DFT results

CdS0.125Te0.875/Cd0.5625Mg0.4375Se0.3125Te0.6875 on CdTe(001) by HSE06 + SOC -> ΔE_c (second layer relative to the first layer) 0.332 eV, ΔE_v (first layer relative to the second layer) 0.276 eV, theoretical bandgap of the first layer 1.099 eV, theoretical bandgap of the second layer 1.708 eV